Q: What does r²SCAN give for LuBiO4 (P2/c)?
A: The softest optical mode frequency at q = 0 (negative if unstable) is 33.29 1/cm.

Task: estimate the r²SCAN+D3(BJ) result for PtHf<sub>2</sub>Se<sub>3</sub>Te<sub>3</sub> (Cm).
Answer: softest optical mode frequency at q = 0 (negative if unstable) 37.38 1/cm

Q: What does r²SCAN+rVV10 give for Pb3TeSe8 (R-3m)?
A: The softest optical mode frequency at q = 0 (negative if unstable) is 31.25 1/cm.

Task: estimate the PBEsol result for Ti<sub>2</sub>HfC (Cmmm).
Answer: softest optical mode frequency at q = 0 (negative if unstable) 145.5 1/cm, electron-phonon mass enhancement parameter λ 0.378 and electron mean free path λ (300 K) 4.369 nm